SiHCl3 adsorbed on α-cristobalite SiO2(101) with 4.9 single silanols per nm² (coverage 0.61 per nm², intact) was studied in rev-vdW-DF2//r²SCAN+rVV10 (remark: the same calculation in r2SCAN+rVV10 missed its lab check), where its adsorption energy (negative if bound) equals -0.38 eV.